the gas-phase reaction Si(OMe)3(OEt) → Si(OMe)2(OEt) + OMe by PBE0-D3(BJ) (remark: not checked against measurements) -> bond dissociation enthalpy, ΔH_298 487.3 kJ mol⁻¹, entropy of reaction at 298 K and 1 bar 184 J/(mol K)
the gas-phase reaction W(CO)5(PF3) → W(CO)4(PF3) + CO by ωB97M-V//PBE0-D3(BJ) (remark: this method missed its lab check) -> bond dissociation enthalpy, ΔH_298 187.6 kJ mol⁻¹, reaction Gibbs energy, Δ_rG, at T = 298 K and p = 1 bar 145 kJ mol⁻¹, reaction Gibbs energy, Δ_rG, at T = 500 K and p = 1 bar 115 kJ mol⁻¹, reaction Gibbs energy, Δ_rG, at T = 700 K and p = 1 bar 85 kJ mol⁻¹
the gas-phase reaction SnH2(thf) → SnH2 + THF, thf: tetrahydrofuran by PBE0-D3(BJ) (remark: not checked against measurements) -> bond dissociation enthalpy, ΔH_298 68.4 kJ mol⁻¹, entropy of reaction at 298 K and 1 bar 131 J/(mol K)
gas-phase reaction Ag(acac) → Ag + acac, acac: acetylacetonato by ωB97M(2)//PBE0-D3(BJ) (remark: not checked against measurements) -> bond dissociation enthalpy, ΔH_298 240.6 kJ mol⁻¹
gas-phase reaction WF4 → WF3 + F by r2SCAN-D4//PBE0-D3(BJ) -> bond dissociation enthalpy, ΔH_298 524.8 kJ mol⁻¹
gas-phase reaction TeHPh → TeH + Ph by ωB97M-V//PBE0-D3(BJ) (remark: not checked against measurements; spin-orbit coupling is treated only roughly) -> bond dissociation enthalpy, ΔH_298 259.8 kJ mol⁻¹, reaction Gibbs energy, Δ_rG, at T = 298 K and p = 1 bar 217 kJ mol⁻¹, reaction Gibbs energy, Δ_rG, at T = 500 K and p = 1 bar 187 kJ mol⁻¹, reaction Gibbs energy, Δ_rG, at T = 700 K and p = 1 bar 158 kJ mol⁻¹
the gas-phase reaction InCl2(NEtMe) → InCl(NEtMe) + Cl by r2SCAN-D4//PBE0-D3(BJ) (remark: not checked against measurements) -> bond dissociation enthalpy, ΔH_298 352.4 kJ mol⁻¹
gas-phase reaction Ta(NH2)5 → Ta(NH2)4 + NH2 by ωB97M(2)//PBE0-D3(BJ) (remark: not checked against measurements) -> bond dissociation enthalpy, ΔH_298 356.1 kJ mol⁻¹